Computed values

At the r²SCAN+rVV10//rev-vdW-DF2 level, the surface reaction MoN(PF3)(ads) → MoN(ads) + PF3(ads) on Mo/N-terminated β-Mo2N(001) (remark: this method puts whole depositions too far uphill; a ligand is bound by another atom than usual) shows a ΔE_rxn (species adsorbed separately) of 0.13 eV.
According to r²SCAN+rVV10, the reaction AsH2* + H* → AsH* + H2(g) (elimination from an adsorbed fragment; the group's H leaves with the other site's H, and its As atom bonds to that site) at two bonded surface atoms (In-AsH2 and P-H) on otherwise clean InP(110) (1.47 nm² cell) (remark: not checked against measurements; the surface rearranged as it relaxed) has an overall reaction energy, products separated of 0.98 eV, a ΔE_rxn (adsorbed products, before desorption) of 0.94 eV and an E_des of the gaseous product of 0.04 eV.
According to ωB97M-V//r²SCAN+rVV10 with a CCSD(T) cluster correction, the reaction O-H* + O-GeF3* → (O)2GeF2* + HF (later ligand exchange; following O-H* + GeF4 → O-GeF3* + HF; the grafted Ge is bonded to one O and one OH of the surface) on amorphous SiO2 with 4.1 OH per nm² (1.45 nm² cell) (remark: not checked against measurements; one patch of a glass that a learned potential made) has an overall reaction energy, products separated of 0.50 eV, a ΔE_rxn (adsorbed products, before desorption) of 0.36 eV and an E_des of the gaseous product of 0.15 eV.
At the RPBE//rev-vdW-DF2 level, the reaction Al(Cp)* → Al* + (Cp)* on Al-terminated D023-ZrAl3(110) (remark: this method puts whole depositions too far uphill) shows a ΔE_rxn (species adsorbed separately) of 0.08 eV.
According to RPBE//rev-vdW-DF2, the reaction HI* → H* + I* on Rh(111) precovered with 3.0 CH2CHCH2 per nm² (1.01 nm² cell) (remark: not checked against measurements; an adsorbed state may be short-lived) has a ΔE_rxn (species adsorbed separately) of -1.86 eV.
According to rev-vdW-DF2, the elementary step CH3NH2* → CH3NH* + H* at the Al/Ru-terminated (110) surface of RuAl (remark: not checked against measurements) has a ΔE_rxn (species adsorbed separately) of -0.19 eV.
At the optB88-vdW//rev-vdW-DF2 level, the reaction [CH3][N]1[SiH]2[N]([CH3])[C]12[CH3]* → [CH3][N]1[Si]2[N]([CH3])[C]12[CH3]* + H* on Ni(111) (remark: not checked against measurements) shows a ΔE_rxn (species adsorbed separately) of -0.29 eV.
According to r²SCAN+rVV10, the reaction Si-Si + CH3OH → Si-OCH3 + H-Si of one molecule with one Si-Si bond in hydrogenated amorphous silicon, with 10% H (modelled as H12Si108) (at one 2.45 Å bond picked for a low transition state, with the attacked Si bonded to 1 H and 3 Si, and the leaving Si to 4 Si at angles of 109°, 119° and 122° to the bond) (remark: this method missed its lab check on reaction energies; a learned potential made the glass; some cells of the glass have a lower form; includes a settling of the glass itself) has a net reaction energy E_rxn (reference: molecule in vacuum and empty glass matrix, negative values favorable) of -2.04 eV.